Simulation summary

We ran PBE on the (1 0 0) surface of ferroelectric orthorhombic ZrO2 (t_film = 10.5 Å) (remark: doubtful: it includes the strain energy of another functional's geometry) and found that its surface energy is 1.1 J/m2. When ZrO2 (monoclinic, P21/c) is measured, the mean surface energy is 2.9 J/m² (surface enthalpy, hydrated surface, averaged over facets, calorimetry on nanoparticles).